Calculations on a shorted capacitor of wurtzite Al0.67Sc0.33N (0001) between IrO2-ended SrIrO3(001) electrodes (8 cation planes thick, ordered alloy with zigzag chains of the rarer cation, cubic perovskite SrIrO3 strained to fit the film, single domain, polarity named as it started, at the interface that the polarization points away from) with r2SCAN+rVV10 (remark: not checked against measurements; the electrode is strained by up to 5.1%; the film didn't stay uniform, so its phase and any polarization are only the starting ones; an electrode reconstructed; an interface reacted; the film reconstructed here) yield a density of atomic contacts across the interface between film-side Al and electrode-side O of 4.8 per nm², a shortest distance from a film aluminum atom to an electrode oxygen atom of 1.74 Å, an average Al–O contact length (Al in the film, O in the electrode) of 1.78 Å, a density of atomic contacts across the interface between film-side N and electrode-side Ir of 10.9 per nm², a shortest distance from a film nitrogen atom to an electrode iridium atom of 1.82 Å and an average N–Ir contact length (N in the film, Ir in the electrode) of 2.05 Å.
With LDA, we obtain for a bilayer of PtSSe (Se-Pt-S from the bottom) on HfS2 sliding from AbC AbC to AbC BcA stacking (sites lettered from the bottom, anions in capitals, strained to a common lattice) (remark: not checked against measurements) a maximum restoring shear stress for interlayer sliding away from AbC AbC stacking of 627 MPa.